compound & case & method & remark & log10(R_W(110)/R_SnO2) for uptake at 150 °C & log10(R_W(110)/R_SnO2) for uptake at 250 °C & log10(R_W(110)/R_SnO2) for uptake at 350 °C \\
\hline
bare W(110) versus hydroxylated rutile SnO2(110), with 4.7 terminal OH and 4.7 bridging OH per nm² & initial uptake of tetrakis(dimethylamido)hafnium with no inhibitor, precursor pressure of 10 Pa & transition-state theory on optB88-vdW//r2SCAN+rVV10 (no better than guessing on published processes) & r2SCAN+rVV10 missed its lab check on sticking probabilities; first steps on ideal surfaces, not a film's selectivity; this approach missed its lab check on selectivity; uptake on SnO2 may be too high; uptake on W(110) may be too high & 0.0 & 0.0 & 0.0 \\